Computed values

formula; case; functional; remark; O 1s binding energy shift in the initial-state approximation, relative to the O mean in the pristine film [eV]; O 1s BE shift (initial state only, same atom, defective minus pristine) [eV]
amorphous Ga-Zn-O with Ga:Zn = 5:1; "O atom (bonded to 3 Ga; 3.23 Å from the defect) at an O vacancy (charge 0; the missing O was bonded to 3 Ga; nearest metals Ga at 1.6 Å, Ga at 1.6 Å, Ga at 2.9 Å, Zn at 3.7 Å and Ga at 3.7 Å)"; r²SCAN; "not checked against measurements; a learned potential made the glass; with the core hole its sign may differ"; -0.32; -0.34